Formula	Symmetry	System	Theory	Remark	Result	experiment
Mn$_{12}$Ge$_{5}$	#155	neutral manganese-on-germanium antisite defect (10-fold site), 34-atom supercell	r2SCAN+rVV10	-	density of states within about 0.4 eV of the Fermi level 0.693 states/eV per atom; spin polarisation near the Fermi level -45.29 %; net spin moment of the cell 87.57 μB; largest spin moment on one atom 3.843 μB	-
Ga	#63	(010) slab, slab thickness = 16.0 Å	r²SCAN	-	surface energy 0.7 J/m²	Ga (Cmce): mean surface energy 0.767 J/m² (283 to 293 K)
AuBa$_{2}$P	-	(110) thin film, approximately 8 Å thick, indexed in the ordered unit cell, with Sb on the outermost P sites	PBEsol+D3	doubtful: the gap is so narrow that the bands may be crossed or inverted	theoretical band gap 0.1 eV	-
ScRh2Pt	P4/mmm	-	r²SCAN	-	formation energy -0.8 eV per atom	-
Ca$_{2}$TeF$_{2}$	#139	substitutional bismuth on the tellurium site, on 1 of 5 sublattice sites	r²SCAN	-	theoretical widest gap near the Fermi level 1.540 eV; theoretical gap between filled and empty levels 0.000 eV	-
ZrSe$_{2}$Cl$_{2}$	-	substitutional fluorine on the chlorine site in a sheet, 25% F substitution	v2-sregTM	doubtful	ionization energy 5.9 eV	-
Ag7Al3	Pm	Au substituting for Ag (site 3 of 7), 1 in 28	PET-OMat-S (machine-learned potential)	-	substitution energy -0.3 eV	-
RbSe	#157	substitutional tellurium on the selenium site (site 2 of 2), on 1 of 18 sublattice sites	HSE	doubtful: it includes the strain energy of another functional's geometry	substitution energy 0.2 eV	-
VAu	P4/nmm	neutral O interstitial, 32-atom cell	HSE	-	density of states within about 0.4 eV of the Fermi level 0.576 states/eV per atom	-
MnCuYGe$_{2}$	#119	neutral missing germanium atom, 25-atom supercell	r²SCAN	-	mean outward shift of the defect site's first shell of neighbours -0.214 Å; largest shift of a host atom 0.475 Å	-
Ti4N2PSb	P-6m2	O substituting for P, 1 in 4	r2SCAN+rVV10	-	density of states within about 0.4 eV of the Fermi level 0.534 states/eV per atom	-
Al$_{2}$Se$_{3}$	#156	neutral interstitial aluminum, 45-atom supercell	HSE06+D3(BJ)	-	theoretical widest gap near the Fermi level 1.175 eV; theoretical gap between filled and empty levels 0.000 eV	undoped Al2Se3 (wurtzite, P63mc): band gap 3.1 eV (298 K)
Cd8S2Se5Te	Cm	neutral Te-on-Se antisite (site 5 of 5), 32-atom cell, from the pure elements	DFT-LDA	doubtful: it includes the strain energy of another functional's geometry	formation energy 0.4 eV	-
Al$_{4}$GaAs$_{5}$	#119	(100) slab, slab thickness = 8.0 Å	DFT-LDA	-	electron affinity 4.4 eV	-
AlGaIr$_{2}$Ca$_{2}$	#15	(001) slab, slab thickness = 6.2 Å	BLYP	doubtful: it includes the strain energy of another functional's geometry	surface energy 0.9 J/m²	-
Cd3SSeTe	Cc	(010) surface, 11.3 Å film	DFT-LDA	-	ionization energy 5.7 eV	-
LuRb$_{3}$F$_{6}$	#12	substitutional oxygen on the fluorine site (3-fold site), on 1 of 18 sublattice sites	SevenNet-l3i5 (machine-learned potential)	-	substitution energy 4.4 eV	-
PtAl4Ge	P4/mmm	-	GGA-PBEsol	-	formation energy -0.5 eV per atom	-
Mg2Pb5S7	C2/m	-	r²SCAN	-	lattice constant a 7.008 Å; lattice constant b 4.047 Å; lattice constant c 23.82 Å	-
Bi$_{2}$Ag$_{5}$O$_{6}$	#162	substitutional copper on the silver site (3-fold site), on 1 of 15 sublattice sites	r²SCAN	-	lattice constant a 6.053 Å; lattice constant c 6.440 Å; mean distance from the doped site to its 3 nearest neighbours 1.896 Å; change in volume per atom -0.990 %	-
Zn$_{2}$TiMg	-	(110) thin film, approximately 9 Å thick	DFT-LDA	-	work function 4.6 eV	-
PtHfSe$_{2}$Te$_{2}$	#8	free-standing 2D crystal, number of layers: 1	r2SCAN+D3(BJ)-ATM	doubtful	electron affinity 4.7 eV	-
VLaN$_{2}$	#152	(10-10) slab, slab thickness = 16.0 Å	r²SCAN	doubtful: it includes the strain energy of another functional's geometry	surface energy 1.4 J/m²	-
GeSe$_{2}$	#43	substitutional carbon on the germanium site (site 1 of 2), on 1 of 12 sublattice sites	r²SCAN	-	substitution energy 3.3 eV	-